First-principles data

PbAl₂Te₄ (lead aluminum telluride) (P4/nbm) / phonons at Γ and the response to a field (r²SCAN+rVV10) / effective polar optical phonon energy 11 meV
BaIn2As2 (P2/m), temperature: 600, carriers: electrons, doping: 19 / r2SCAN meta-GGA / effective polar optical phonon energy 19 meV / input longitudinal modulus for the AMSET calculation 84 GPa
Ag2HgSiSe3S (Cm), temperature: 300, carriers: electrons, doping: 19 / r2SCAN meta-GGA / effective polar optical phonon energy 13 meV / input longitudinal modulus for the AMSET calculation 62 GPa
chalcopyrite copper gallium telluride, temperature: 600, carriers: electrons, doping: 19 / r2SCAN meta-GGA / effective polar optical phonon energy 25 meV / input longitudinal modulus for the AMSET calculation 92 GPa
Na₃LaO₃ (sodium lanthanum oxide) (Pm3̄m), temperature: 300, carriers: electrons, doping: 19 / r2SCAN meta-GGA / effective polar optical phonon energy 60 meV / input longitudinal modulus for the AMSET calculation 138 GPa